Simulation summary

1. an O vacancy with added H near the interface of amorphous Al2O3 on amorphous SiO2, 2.6 Å into the amorphous Al2O3 from interface 1: DFT-HSE06 (remark: one site in one model; includes a wider rearrangement of the stack; a lower structure may be missing; the passivant doesn't stay bonded at the defect; its depth differs with its charge; not checked against measurements) energy released on binding a free H atom, with the Fermi level at the valence-band maximum of amorphous Al2O3 4.86 eV, H binding energy with E_F at midgap of a-Al2O3 (free-atom reference, positive = bound) 2.14 eV